DFT results

zirconium telluride (ZrTe2) in P-3m1, two-dimensional crystal, 2 layers by DFT-LDA -> work function Φ 5.13 eV
NiPtGeSi(010) slab in Pmc21, 5.9 Å film by DFT (PBEsol) -> work function Φ 4.79 eV
tantalum phosphide (TaP) in P-6m2, (11-20) surface plane, 8.2 Å film by WC -> work function Φ 4.27 eV
intermetallic TiMo(010) slab in Cmmm, 11.7 Å film by r2SCAN meta-GGA -> work function Φ 4.67 eV
FeB-type NiY(010) slab, 8.1 Å film by r2SCAN meta-GGA -> work function Φ 3.42 eV
PtCoGeSi(100) slab in Pmn21, 3.5 Å film by DFT (PBEsol) -> work function Φ 4.72 eV
nickeline (NiAs) in P63/mmc, (10-10) surface, 6.3 Å film by DFT (PBE) -> work function Φ 4.94 eV
D023 Al3Zr(100) slab in I4/mmm, 10.0 Å film by r2SCAN meta-GGA -> work function Φ 4.33 eV; vs observed: Al3Zr (phase not stated): work function = 3.31 eV (1400 K, approximate)